Q: What does rev-vdW-DF2 give for an ordered monolayer of the thiol C6HF5S (R-SH → RS* + H*, R = pentafluorophenyl, H* on a surface anion) on pristine m-ZrO2(-111) (grafting density 3.38 molecules/nm², 3 per simulation cell)?
A: The mean number of bonds to the surface is 2.33 per molecule, the mean bond length from the molecule's S to the surface's Zr is 2.92 Å and the mean bond length from the molecule's F to the surface's Zr is 2.56 Å.

Task: estimate the r2SCAN+rVV10 with HSE06 band edges result for Bi on Se's site in monoclinic As2Se3 [P21/c] (on the 4e site with 2 As neighbours at a mean 2.45 Å) (remark: spin-orbit coupling matters here, and is left out; a charge may not be stable; this method missed its lab check).
Answer: transition level above valence band (+3/+2) 0.05 eV, transition level below conduction band (+3/+2) 1.95 eV, transition level above valence band (+2/+1) 0.07 eV and transition level below conduction band (+2/+1) 1.93 eV

Task: estimate the r2SCAN+rVV10 result for perovskite CaTiO3 with 1 Sc substituting for Ti and 1 H interstitial per 8 formula units (energetically preferred among sampled configurations, mechanically free, P1 structure) (remark: not checked against measurements).
Answer: mean bond length of Ca 2.449 Å, shortest bond of Ca 2.272 Å, effective coordination number of Ca 7.3, largest displacement of Ca from its ideal site 0.36 Å, mean bond length of Ti 1.948 Å and shortest bond of Ti 1.866 Å

Q: What does ωB97M-V//ωB97X-D3(BJ) give for the gas-phase ion-pair formation e⁻ + MoF5(hmds) → MoF4(hmds)⁺ + F⁻ + e⁻ (hmds: bis(trimethylsilyl)amido) (remark: not checked against measurements)?
A: The thermochemical threshold energy at 0 K is 7.52 eV.

Task: estimate the r2SCAN result for substitutional palladium on the titanium site (Pd_Ti) in rutile (TiO2) (N↑ − N↓ equivalent to 1 μB at q = -1 and 2 μB at q = -2) (remark: a lower electronic state was found; depends on the cell's size; the host also self-traps holes; from an extrapolated curve; such barriers missed their lab check, and real ones can be far lower).
Answer: classical capture barrier from the configuration-coordinate curves (hole capture at charge -2) 0.09 eV

Task: estimate the G0W0@ωB97X-D3(BJ)//ωB97X-D3(BJ) result for gaseous PHBr2 (name: dibromophosphine).
Answer: binding energy of occupied level 7 (counted from the highest, with levels of like energy grouped) 19.9 eV

Task: estimate the r2SCAN result for 1.4×10²¹ cm⁻³ C-doped InAlP2 (P-4m2 host, In-site dopant fraction 12.5%) (ordered-alloy crystal, periodically repeated neutral dopant, fixed undoped r2SCAN cell, mirror-only (m) site, no spin–orbit coupling) (remark: not checked against measurements; another form is close in energy, and other methods may prefer it; other states lie between the host-like edges).
Answer: computed change in the band gap on doping (between the host-like band edges) -0.046 eV

Q: What does HSE06 on r2SCAN geometries give for the O atom (of those within 4 Å) whose 1s level changes most at an O vacancy holding one H (charge +1) in Ga-Zn-O in the amorphous phase (Ga:Zn at. ratio 1:5) (remark: such values missed their lab check; a learned potential made the glass; some sites include a lasting rearrangement of the glass)?
A: The size of the quadrupole coupling C_Q of ¹⁷O (mean over the 4 sites where it's bonded to 3 Zn) is 4.60 MHz and the size of the quadrupole coupling C_Q of ¹⁷O (mean over the 3 sites where it's bonded to 4 Zn) is 2.73 MHz.